Simulation summary

[r2SCAN] monoclinic Sc₄Ni₂GaGe₄ [C2/m, no. 12]: number of electrons in occupied 4p states per Ga atom = 2.3, barycentre of the filled part of the Ga 4p band referenced to the Fermi energy = -3.41 eV, number of electrons in occupied 4s states per Ge atom = 1.4, barycentre of the filled part of the Ge 4s band referenced to the Fermi energy = -9.18 eV, number of electrons in occupied 4p states per Ge atom = 3.2, barycentre of the filled part of the Ge 4p band referenced to the Fermi energy = -3.26 eV